Simulation summary

Lu3SiC (No. 221) by r²SCAN → compression modulus 100 GPa
YFe4B4 (P42/n) by r²SCAN → mean atomic volume 10.5 Å3/atom
Ru2Rh (No. 194) by r²SCAN → mean atomic volume 13.6 Å3/atom
WSeS (tungsten sulfoselenide) (No. 166) by r2SCAN+rVV10 → mean atomic volume 20.4 Å3/atom
LuB2C4 (Pm) by r²SCAN → theoretical electronic band gap 0.00 eV
V5B2Te (No. 140) by r²SCAN → mean atomic volume 12.2 Å3/atom
LaLuS3 (No. 63) by HSE06 → Eg (HSE06) 1.54 eV
MgMn2Co (No. 123) by GGA-PBE → net magnetic moment μ 1.83 μB/atom